When the reaction Ni(Me-amd)* → Ni* + Me-amd* on Ni(111) (Me-amd: N,N'-dimethylacetamidinate) is calculated with RPBE//rev-vdW-DF2 (remark: this method puts whole depositions too far uphill), the energy change of the surface reaction, each species adsorbed on its own is 0.19 eV.